r2SCAN gives neutral Hf on the Ge site (site 1 of 2) in orthorhombic SnHfGe2O8 (Imm2) (supercell of 36 atoms) a mean radial shift ⟨Δr⟩ of the defect's first neighbours (negative if inward) of 0.121 Å and a maximum change in position of a host atom of 0.176 Å.
r2SCAN predicts that a neutral Cd vacancy (next to 1 Se and 3 Te) in monoclinic Hg2Cd4Se3Te3 (Pm) (supercell of 24 atoms) has a mean radial shift ⟨Δr⟩ of the defect's first neighbours (negative if inward) of -0.226 Å and a maximum change in position of a host atom of 0.258 Å.
HSE06 predicts that neutral Sc on the Fe site in orthorhombic Fe2BiScO6 (Amm2) (supercell of 30 atoms) (remark: not the ground state) has a mean radial shift ⟨Δr⟩ of the defect's first neighbours (negative if inward) of 0.083 Å and a maximum change in position of a host atom of 0.174 Å.
r2SCAN predicts that a neutral Zn vacancy in cubic ordered Hf0.5Ti0.5Zn (Fm-3m) (supercell of 32 atoms) has a mean radial shift ⟨Δr⟩ of the defect's first neighbours (negative if inward) of -0.105 Å and a maximum change in position of a host atom of 0.195 Å.
rev-vdW-DF2 gives a neutral Y vacancy (site 1 of 2) in hexagonal YHBrI (P-6m2) (supercell of 32 atoms) a mean radial shift ⟨Δr⟩ of the defect's first neighbours (negative if inward) of -0.657 Å and a maximum change in position of a host atom of 2.944 Å.
r2SCAN gives a neutral Br vacancy in tetragonal Cs2BrClF2 (I4mm) (supercell of 30 atoms) a mean radial shift ⟨Δr⟩ of the defect's first neighbours (negative if inward) of 0.305 Å and a maximum change in position of a host atom of 0.353 Å.
r2SCAN gives a neutral Pt vacancy (site 2 of 5) in TaVPt14 (P4/mmm) (32-atom cell) a mean radial shift ⟨Δr⟩ of the defect's first neighbours (negative if inward) of -0.034 Å and a maximum change in position of a host atom of 0.064 Å.
r2SCAN predicts that a neutral K vacancy (10-fold site) in tetragonal AuK5O2Te (P4/mmm) (supercell of 36 atoms) has a mean radial shift ⟨Δr⟩ of the defect's first neighbours (negative if inward) of 0.103 Å and a maximum change in position of a host atom of 0.218 Å.
PBEsol gives neutral Ta on the Li site in rhombohedral TaSr3LiO6 (R-3c) (supercell of 44 atoms) a mean radial shift ⟨Δr⟩ of the defect's first neighbours (negative if inward) of -0.070 Å and a maximum change in position of a host atom of 0.080 Å.
r2SCAN predicts that a neutral Al vacancy in MgV4AlC2 (P-6m2) (32-atom cell) has a mean radial shift ⟨Δr⟩ of the defect's first neighbours (negative if inward) of -0.012 Å and a maximum change in position of a host atom of 0.072 Å.
r2SCAN gives a neutral Rh vacancy (site 1 of 4) in rhombohedral Rh8La3Sr (R3m) (supercell of 36 atoms) a mean radial shift ⟨Δr⟩ of the defect's first neighbours (negative if inward) of 0.048 Å and a maximum change in position of a host atom of 0.152 Å.
r2SCAN predicts that neutral Pt on the Au site in tetragonal AuPdPt4 (P4/mmm) (supercell of 24 atoms) has a mean radial shift ⟨Δr⟩ of the defect's first neighbours (negative if inward) of -0.021 Å and a maximum change in position of a host atom of 0.043 Å.
r2SCAN gives a neutral Tl vacancy in rhombohedral Tl3AsSe3 (R3m) (supercell of 28 atoms) a mean radial shift ⟨Δr⟩ of the defect's first neighbours (negative if inward) of -0.040 Å and a maximum change in position of a host atom of 0.255 Å.
r2SCAN gives a neutral Ga vacancy (site 2 of 2) in orthorhombic ordered In0.2Ga0.8N (Imm2) (supercell of 30 atoms) a mean radial shift ⟨Δr⟩ of the defect's first neighbours (negative if inward) of 0.230 Å and a maximum change in position of a host atom of 0.310 Å.
r²SCAN+D3(BJ) gives a neutral Se vacancy (site 1 of 4) in trigonal TaHf3Se8 (P-3m1) (supercell of 36 atoms) a mean radial shift ⟨Δr⟩ of the defect's first neighbours (negative if inward) of 0.289 Å and a maximum change in position of a host atom of 0.312 Å.
r2SCAN gives a neutral N vacancy (next to 3 In and 3 Sc) in YSc3In2N6 (P-3m1) (36-atom cell) a mean radial shift ⟨Δr⟩ of the defect's first neighbours (negative if inward) of 0.059 Å and a maximum change in position of a host atom of 0.139 Å.
r2SCAN gives a neutral Au vacancy in orthorhombic Au2Ca (Imma) (supercell of 24 atoms) a mean radial shift ⟨Δr⟩ of the defect's first neighbours (negative if inward) of -0.177 Å and a maximum change in position of a host atom of 1.420 Å.
r2SCAN predicts that a neutral Nb vacancy in trigonal NbTa2Hf3N6 (P3m1) (supercell of 48 atoms) has a mean radial shift ⟨Δr⟩ of the defect's first neighbours (negative if inward) of 0.062 Å and a maximum change in position of a host atom of 0.106 Å.
r2SCAN predicts that a neutral Al vacancy (site 2 of 3) in Ga2Al4AsSb5 (Pmm2) (24-atom cell) has a mean radial shift ⟨Δr⟩ of the defect's first neighbours (negative if inward) of -0.266 Å and a maximum change in position of a host atom of 0.361 Å.
r2SCAN gives a neutral La vacancy in SrLa2AlO (P4/mmm) (30-atom cell) a mean radial shift ⟨Δr⟩ of the defect's first neighbours (negative if inward) of 0.110 Å and a maximum change in position of a host atom of 0.282 Å.
r2SCAN predicts that a neutral La vacancy in orthorhombic Ni4LaSi (Cmmm) (supercell of 36 atoms) has a mean radial shift ⟨Δr⟩ of the defect's first neighbours (negative if inward) of -0.064 Å and a maximum change in position of a host atom of 0.240 Å.
r2SCAN gives a neutral Hg vacancy (site 2 of 3) in HgZnSSe (Cm) (48-atom cell) a mean radial shift ⟨Δr⟩ of the defect's first neighbours (negative if inward) of -0.325 Å and a maximum change in position of a host atom of 0.349 Å.
r2SCAN gives a neutral Ni vacancy (site 1 of 3) in RhNi3Ge4 (Pm) (32-atom cell) a mean radial shift ⟨Δr⟩ of the defect's first neighbours (negative if inward) of -0.028 Å and a maximum change in position of a host atom of 0.118 Å.
r2SCAN gives a neutral Ga vacancy (site 3 of 4) in Ga8NAs7 (R3) (32-atom cell) a mean radial shift ⟨Δr⟩ of the defect's first neighbours (negative if inward) of -0.227 Å and a maximum change in position of a host atom of 0.802 Å.